DFT results

Calculations on Ti2N2O (I4/mmm, #139) with r2SCAN meta-GGA yield a volume of 14.2 Å³ per atom.